Calculated properties

cubic Fe2AlGe (space group Fm-3m) | r2SCAN meta-GGA | B0: 121 GPa
orthorhombic Ti2CoB2 (space group Cmmm) | r2SCAN meta-GGA | titanium electric field gradient (Vzz): -1.23 ×10²¹ V/m² | quadrupole asymmetry parameter for titanium: 0.05 | magnitude of the Ti quadrupole coupling constant: 7.35 MHz | highest zero-field quadrupole resonance frequency of the Ti nuclei: 1.57 MHz | cobalt electric field gradient (Vzz): -3.59 ×10²¹ V/m² | quadrupole asymmetry parameter for cobalt: 0.03
monoclinic Sc2Ti4Cu3N3 (space group C2/c) | r2SCAN meta-GGA | product of resistivity and electron mean free path along the least favourable axis: 29.5 ×10⁻¹⁶ Ω m²
monoclinic NaInPu2Cl8 (space group P2/m) | r2SCAN+rVV10 | E_form: -2.12 eV atom⁻¹